Simulation summary

Compound; Symmetry; Functional; Result
AsBaSr; R-3m; rev-vdW-DF2, with faces that a learned potential relaxed and DFT didn't; formation energy of a 5 nm nanoparticle from MLIP-relaxed slabs (no DFT relaxation) -0.753 eV atom⁻¹
Sr4GeTe2; I-42d; r2SCAN; V/N 34.5 Å3/atom
Hf₃O₁₀Sr₄; I4/mmm; r2SCAN; incompressibility 153 GPa
Ag₅BiCs₁₂CuTa₅Te₂₄; F222; r2SCAN; "calculated density 5.23 g/cm^3; energy relative to the most stable decomposition products 23 meV per atom; cohesive energy 3.34 eV atom⁻¹"